{"formula": "Al on Ga's site near the interface of amorphous SiO2 on β-Ga2O3(-201)", "case": "2.5 Å into the β-Ga2O3 from interface 1", "xc": "HISS", "remark": "one site in one model; a metastable level in HSE06; includes a wider rearrangement of the stack; involves a charge at which the stack's own anions bond to each other; the same calculation in HSE06 missed its lab check", "(+2/+1) charge transition level above the VBM of β-Ga₂O₃ [eV]": 2.29}